At the r²SCAN+SOC level, Ga₄Au₄Sc₂YLa (C2/m) (remark: doubtful: it includes the strain energy of another functional's geometry) shows a formation enthalpy of -0.9 eV atom⁻¹.